Computed values

## CsCl-type CoSi (Pm-3m), +3.6% biaxial strain in the (111) plane, other dimensions held
DFT-PBE results
wavenumber of the lowest-lying optical phonon at the Brillouin zone centre (negative if imaginary): 185.0 cm^-1

## ZnPb$_3$S$_4$ (R$\bar{3}$m)
PBE+D3(BJ) results
wavenumber of the lowest-lying optical phonon at the Brillouin zone centre (negative if imaginary): -125.2 cm^-1

## K2SbNbO6 (P4/mmm)
DFT-PBEsol results
wavenumber of the lowest-lying optical phonon at the Brillouin zone centre (negative if imaginary): -150.3 cm^-1

## PtZrS$_2$Se$_2$ (P2/m)
PBE+D3(BJ) results
wavenumber of the lowest-lying optical phonon at the Brillouin zone centre (negative if imaginary): -123.9 cm^-1

## R8 Si (R-3), +1% uniaxial strain along [0001], other dimensions held
Stillinger-Weber (force field) results
wavenumber of the lowest-lying optical phonon at the Brillouin zone centre (negative if imaginary): 120.5 cm^-1

## MoWS$_2$Se$_2$, 2D slab, isotropic in-plane strain of +2.25%
GFN1-xTB (tight binding) results
wavenumber of the lowest-lying optical phonon at the Brillouin zone centre (negative if imaginary): 93.96 cm^-1

## MoTe$_2$, 2D slab
rev-vdW-DF2 results
wavenumber of the lowest-lying optical phonon at the Brillouin zone centre (negative if imaginary): 115.0 cm^-1

## AgCu3O2 (R-3m)
AM05 results
wavenumber of the lowest-lying optical phonon at the Brillouin zone centre (negative if imaginary): 84.18 cm^-1